Task: estimate the r²SCAN result for Na$_{2}$HgSiSSe$_{3}$ (space group Cm).
Answer: cell volume per atom 25 A^3/atom